- NbO2Br (space group Ama2): r2SCAN+rVV10 volume 19.3 Å3/atom